formula  space group  theory  computed band gap [eV]
Pd8Cu2Se  Immm  DFT-HSE06  0.00
Y5NiCu4  P4/mmm  DFT-r2SCAN  0.00
NiFeNbO4F2  Pm  DFT-HSE06  3.27
Cs3SrMg2H9  P-3m1  DFT-HSE06  3.91
Ti4VN  Cmc2_1  DFT-r2SCAN  0.00
CsRb2NpF6  C2/m  DFT-HSE06  2.09
BaSn(IO3)6  R3  DFT-r2SCAN  3.65
Cs3Y(PO4)2  P2_1  DFT-HSE06  6.26
CePaAsN2  I4mm  DFT-HSE06  0.69
TlAgPbF6  P42nm  DFT-r2SCAN  2.11
MgBeO2  Pna21  DFT-HSE06  6.55
Tl2HgAuCl6  C2/m  DFT-HSE06  1.52